r²SCAN+rVV10 run on β-phase Si3N4(0001) with surface densities of 6.0 nm⁻² for fluorine and 6.0 nm⁻² for NH, ligand transfer F* + In(CH3)3 → CH3* + InF(CH3)2, which hands CH3 to a top Si atom (originally bonded to 3 N and 1 F), A = 1.50 nm² per surface cell finished: C-Si separation at the saddle point (bond formed in the reaction) = 2.22 Å, In-F separation at the saddle point (bond formed in the reaction) = 2.20 Å, indium-carbon distance in the transition-state geometry, for the bond that breaks = 2.45 Å, fluorine-silicon distance in the transition-state geometry, for the bond that breaks = 1.73 Å, lower bound on ν‡, the imaginary frequency at the saddle point = 165 1/cm